| formula | space group | case | method | formation enthalpy [eV atom⁻¹] | experiment |
|---|---|---|---|---|---|
| ZrTeSe | P-3m1, trigonal | statistically disordered mixed crystal | r2SCAN+rVV10 | -1.3 | - |
| orthorhombic GeS | Cmcm, orthorhombic | - | r2SCAN+rVV10 | -0.2 | GeS (orthorhombic, Pnma): formation enthalpy -69 kJ/mol |
| tetragonal EuCo2As2 | I4/mmm, tetragonal | - | r2SCAN meta-GGA | -0.7 | - |
| TiS1.486Se0.514 | P-3m1 | random alloy | r2SCAN+rVV10 | -1.5 | - |
| scheelite-type ZrSiO4 | - | - | r2SCAN meta-GGA | -3.4 | ZrSiO4 (zircon, I41/amd): formation enthalpy -2033.4 kJ/mol (298 K) |
| triclinic Nb2Se9 | P-1, triclinic | - | r2SCAN+rVV10 | -0.6 | - |
| HgS1−xTex (x = 0.619) | P3_221, trigonal | statistically disordered mixed crystal | r2SCAN+rVV10 | -0.2 | - |
| CuWxMo1−xO4 (x = 0.75) | P-1, triclinic | statistically disordered mixed crystal | r2SCAN meta-GGA | -1.8 | - |
| CuAlxB1−xSe2 (x = 0.357) | I-42d, tetragonal | statistically disordered mixed crystal | r2SCAN meta-GGA | -0.4 | - |
| TixZr1−xO2 (x = 0.625) | Pbca, orthorhombic | statistically disordered mixed crystal | r2SCAN meta-GGA | -3.4 | - |
| tetragonal Cu2ZnGeTe4 | I-4, tetragonal | - | r2SCAN+rVV10 | -0.2 | - |
| CoxMg1−xCrO4 (x = 0.5) | Cmcm, orthorhombic | statistically disordered mixed crystal | r2SCAN+U | -1.9 | - |
| tetragonal Pb3SnTe4 | P4/mmm, tetragonal | - | r2SCAN+rVV10 | -0.4 | - |
| NaAgCl4 | P21/c | - | r2SCAN+rVV10 | -1.0 | - |
| Ti6Al2N | P-3m1 | - | r2SCAN meta-GGA | -0.7 | - |
| V3Ge0.75Al0.25 | Pm-3n | random alloy | r2SCAN meta-GGA | -0.3 | - |
| tetragonal SrScP | P4/nmm, tetragonal | - | r2SCAN+rVV10 | -1.1 | - |
| columbite NiNb2O6 | - | - | r2SCAN+U | -2.6 | - |
| monoclinic Y2Mo4O15 | P2_1/c, monoclinic | - | r2SCAN meta-GGA | -2.6 | - |
| orthorhombic BaLu2O4 | Pnma, orthorhombic | - | r2SCAN meta-GGA | -3.6 | - |
| monoclinic TiIrSe4 | C2/m, monoclinic | - | r2SCAN+rVV10 | -0.8 | - |
| arsenopyrite-type RuSbTe | P2_1/c, monoclinic | - | r2SCAN meta-GGA | -0.4 | - |
| monoclinic CoNbO4 | C2/m, monoclinic | - | r2SCAN meta-GGA | -2.2 | - |
| CdxMg1−xSiAs2 (x = 0.893) | I-42d, tetragonal | statistically disordered mixed crystal | r2SCAN meta-GGA | -0.2 | - |